First-principles data

Compound & Space group & System & Functional & Result \\
\hline
Rb2TcI4Br2 & I4/mmm & - & r2SCAN+rVV10 shifted to the HSE06 gap & refractive index at 589 nm (across c) 2.83; refractive index at 589 nm (along c) 2.42 \\
FeAlTiO$_{5}$ & Cmc2$_{1}$ & - & r2SCAN+U & magnetic moment 0.0 μB/atom \\
LaRhSb & I4$_{1}$md & Mössbauer signal from 121Sb nuclei & r2SCAN+rVV10 & isomer shift against InSb (Sb) 1.87 mm/s; quadrupole coupling (Sb) -1.47 mm/s; field gradient Vzz (Sb) 3.35 ×10²¹ V/m²; field gradient's asymmetry (Sb) 0.77 \\
La$_{3}$Rh$_{2}$ & R$\bar{3}$ & - & r²SCAN & formation energy -0.7 eV/atom \\
Ca$_{2}$MgIr$_{4}$Ge$_{3}$ & P$\bar{4}$m2 & - & r²SCAN & bulk modulus 138 GPa \\
Ac$_{2}$AsH$_{2}$Cl & P$\bar{3}$m1 & - & r2SCAN shifted to the HSE06 gap & calculated onset above band gap 0.23 eV; onset of direct absorption at 10 per μm 2.99 eV; direct absorption at 589 nm 0.076 per μm; efficiency of an ideal solar cell 0.5 μm thick by direct absorption 15.0 % \\
BaCr$_{2}$(P$_{2}$O$_{7}$)$_{2}$ & P$\bar{1}$ & - & r2SCAN+U & bulk modulus 63 GPa \\
Ag2SiF7 & C2/c & - & r2SCAN+rVV10 & shear modulus 20.3 GPa; Young's modulus 54.5 GPa; Poisson ratio 0.34; density 5.22 g/cm³; hydrostatic bulk modulus 55.7 GPa; universal anisotropy index 2.8 \\